Relaxed structures from a DFT study of Sn on In's site next to interstitial H in InGaAs2 (P-4m2); In and Ga in alternate (001) planes (the real alloy is mostly random)

They can include metastable forms, forms that only their symmetry keeps from distorting, and reference structures, such as a clean host or a free molecule. Many lattices were held, and may come from another functional. Learned potentials proposed many of the starting structures, and made any amorphous part.

A supercell with the defect (108 As, 54 Ga, 1 H, 53 In and 1 Sn atoms), relaxed in r2SCAN:
217
Lattice="12.459 -12.459 0 12.459 12.459 0 0 0 17.7673" pbc="T T T"
In 12.458 -12.456 -0.001
In 8.306 -8.295 0.006
In 12.459 -8.303 0
In 8.306 -4.141 0.011
In 4.149 -0.002 0
In 8.306 0.005 -0.001
In 12.463 -0.001 -0.001
In 16.613 0.003 -0.001
In 20.765 0.007 -0.001
In 16.612 4.156 0
As 12.457 -10.38 1.609
As 8.306 -6.22 1.616
As 12.463 -6.225 1.606
As 16.614 -6.224 1.609
As 4.15 -2.076 1.607
As 8.306 -2.06 1.615
As 12.462 -2.076 1.606
As 16.615 -2.072 1.607
As 20.765 -2.07 1.605
As 4.143 2.087 1.596
As 8.306 2.09 1.604
As 12.469 2.087 1.596
As 16.614 2.079 1.609
As 20.765 2.084 1.608
As 8.306 6.241 1.606
As 12.457 6.235 1.609
As 16.608 6.233 1.605
As 12.456 10.386 1.607
Ga 6.218 2.149 2.939
Ga 10.394 2.148 2.939
Ga 10.381 -10.382 2.963
Ga 14.532 -10.38 2.962
Ga 10.39 -6.233 2.963
Ga 14.536 -6.229 2.96
Ga 18.691 -6.214 2.961
Ga 6.233 -2.077 2.972
Ga 10.379 -2.077 2.972
Ga 14.537 -2.081 2.955
Ga 18.691 -2.073 2.96
Ga 22.839 -2.073 2.96
Ga 14.539 2.079 2.962
Ga 18.69 2.077 2.963
Ga 10.38 6.245 2.961
Ga 14.535 6.23 2.96
Ga 18.681 6.226 2.963
Ga 14.535 10.377 2.955
As 10.38 -8.307 4.318
As 14.532 -8.305 4.314
As 6.212 -4.163 4.317
As 10.4 -4.162 4.317
As 14.542 -4.152 4.315
As 18.69 -4.144 4.317
As 2.07 -0.003 4.312
As 14.542 -0.003 4.312
As 18.692 0.001 4.314
As 22.838 0.001 4.314
As 6.131 0.059 4.273
As 10.481 0.058 4.273
As 6.236 4.183 4.326
As 10.376 4.183 4.326
As 14.54 4.154 4.314
As 18.691 4.151 4.318
As 10.381 8.315 4.317
As 14.53 8.306 4.315
H 8.304 -1.972 4.654
Sn 8.306 -0.425 5.629
In 8.306 -8.299 5.932
In 12.457 -8.303 5.926
In 16.608 -8.302 5.919
In 12.468 -4.158 5.926
In 16.615 -4.151 5.926
In 8.306 -4.111 5.901
In 16.618 0.003 5.923
In 20.765 -0.009 5.926
In 24.912 0.003 5.923
In 8.306 4.064 5.949
In 12.463 4.158 5.919
In 16.614 4.156 5.926
In 8.306 8.278 5.925
In 12.457 8.308 5.925
In 16.603 8.301 5.926
In 4.109 0.018 5.964
In 12.503 0.019 5.964
As 8.306 1.859 7.385
As 12.459 -10.38 7.533
As 8.306 -6.212 7.521
As 12.459 -6.229 7.537
As 16.613 -6.228 7.533
As 4.154 -2.079 7.539
As 12.458 -2.079 7.539
As 16.613 -2.073 7.532
As 20.765 -2.093 7.526
As 4.155 2.096 7.547
As 12.457 2.096 7.547
As 16.612 2.079 7.533
As 20.765 2.073 7.53
As 8.306 6.185 7.517
As 12.458 6.231 7.532
As 16.612 6.23 7.537
As 12.458 10.386 7.532
As 8.306 -2.123 7.65
Ga 6.283 2.043 8.829
Ga 10.329 2.043 8.829
Ga 14.532 -10.38 8.892
Ga 6.239 -6.237 8.88
Ga 10.374 -6.237 8.88
Ga 14.537 -6.231 8.885
Ga 6.197 -2.069 8.945
Ga 10.415 -2.069 8.946
Ga 14.539 -2.078 8.888
Ga 18.691 -2.087 8.882
Ga 14.539 2.079 8.891
Ga 18.69 2.071 8.884
Ga 22.84 2.071 8.884
Ga 6.237 6.211 8.879
Ga 10.375 6.211 8.878
Ga 14.534 6.228 8.885
Ga 10.38 10.372 8.882
Ga 14.532 10.381 8.888
As 10.383 -8.31 10.238
As 14.535 -8.304 10.243
As 14.537 -4.154 10.239
As 18.691 -4.166 10.231
As 2.074 0 10.24
As 14.538 0 10.24
As 18.692 -0.007 10.235
As 22.839 -0.007 10.235
As 6.246 4.12 10.207
As 10.366 4.12 10.207
As 18.688 4.149 10.238
As 14.536 4.155 10.242
As 10.38 8.293 10.231
As 14.534 8.305 10.239
As 6.225 -4.168 10.254
As 10.387 -4.168 10.254
As 6.22 0.015 10.258
As 10.392 0.015 10.258
In 8.306 -8.305 11.846
In 12.458 -8.303 11.848
In 16.618 -4.155 11.841
In 16.617 0.001 11.844
In 20.765 0.001 11.845
In 24.913 0.001 11.844
In 4.172 4.143 11.824
In 12.441 4.143 11.824
In 8.306 4.151 11.832
In 16.614 4.156 11.848
In 8.306 8.306 11.84
In 12.453 8.304 11.841
In 8.306 -4.151 11.857
In 12.466 -4.155 11.856
In 4.142 0.01 11.859
In 8.306 -0.001 11.853
In 12.47 0.01 11.859
In 16.605 8.304 11.856
As 16.618 -6.238 13.439
As 16.614 -2.077 13.45
As 20.765 -2.077 13.45
As 8.306 6.227 13.443
As 12.453 6.221 13.439
As 12.457 10.382 13.45
As 12.457 -10.381 13.454
As 8.306 -6.23 13.458
As 12.459 -6.23 13.459
As 4.152 -2.074 13.457
As 8.306 -2.075 13.461
As 12.46 -2.074 13.457
As 4.152 2.087 13.459
As 8.306 2.082 13.454
As 12.46 2.087 13.459
As 16.615 2.078 13.454
As 20.765 2.078 13.454
As 16.612 6.229 13.459
Ga 14.533 -10.383 14.806
Ga 6.231 -6.231 14.812
Ga 10.382 -6.231 14.812
Ga 14.542 -6.237 14.798
Ga 6.228 -2.079 14.812
Ga 10.384 -2.078 14.812
Ga 14.539 -2.08 14.805
Ga 18.689 -2.079 14.803
Ga 6.231 2.076 14.807
Ga 10.381 2.076 14.807
Ga 14.539 2.076 14.806
Ga 18.69 2.075 14.807
Ga 22.84 2.075 14.807
Ga 6.231 6.226 14.798
Ga 10.381 6.226 14.798
Ga 14.529 6.222 14.798
Ga 10.382 10.38 14.803
Ga 14.532 10.379 14.805
As 10.381 -8.308 16.163
As 14.531 -8.306 16.156
As 6.23 -4.153 16.167
As 10.382 -4.153 16.167
As 14.541 -4.159 16.154
As 18.688 -4.155 16.154
As 2.074 -0.001 16.157
As 6.227 0.002 16.162
As 10.385 0.002 16.162
As 14.538 -0.001 16.157
As 18.689 -0.002 16.158
As 22.841 -0.002 16.157
As 6.229 4.155 16.157
As 10.383 4.155 16.157
As 14.54 4.153 16.156
As 18.69 4.151 16.163
As 10.383 8.304 16.154
As 14.53 8.3 16.154
In 16.607 -8.293 17.757
In 12.467 -4.15 17.763
In 16.614 -4.149 17.765
In 20.765 -4.145 17.76
In 8.306 4.167 17.762
In 12.464 4.166 17.757
In 12.457 8.309 17.764
In 16.604 8.309 17.763
